Computed values

BN, migration of the Ru interstitial, zinc-blende, +1 charge state, unpaired electrons: 1; DFT-HSE06 (remark: this method missed its lab check); energy barrier for migration in three dimensions 2.34 eV
SnO₂ (space group No. 136), migration of the Zr interstitial, rutile, +4 charge state; DFT-HSE06; migration barrier Em in the [0 0 1] direction 1.28 eV
SiC (space group F-43m), Pd migration by the interstitial mechanism, 3C, charge +1, unpaired electrons: 1; DFT-r2SCAN; 3D migration energy barrier Em 1.50 eV
Al2O3 (space group R-3c), N migration by the interstitial mechanism, corundum, charge +3; DFT-r2SCAN (remark: r2SCAN's barrier changed by +0.36 eV from the smaller supercell to the larger, so it may not be converged in the cell's size); 3D migration energy barrier Em 3.13 eV
ZnSe, migration of the N interstitial, neutral, unpaired electrons: 1; DFT-HSE06 (remark: this method missed its lab check); energy barrier for migration in three dimensions 1.37 eV
SrTiO₃ (space group No. 140), migration of the Sb interstitial, tetragonal, +3 charge state; DFT-r2SCAN (remark: At the highest saddle the closed shell isn't the lowest electronic state); 3D migration energy barrier Em 2.19 eV
TiO₂, migration of the Li interstitial, anatase, +1 charge state; RPA+ on HSE06's orbitals (remark: this method missed its lab check); energy barrier for migration in three dimensions 0.59 eV
HfO2, Be migration by the interstitial mechanism, monoclinic, charge +2; RPA+ on r2SCAN's orbitals (remark: this method missed its lab check); activation energy for migration along [0 0 1] 0.64 eV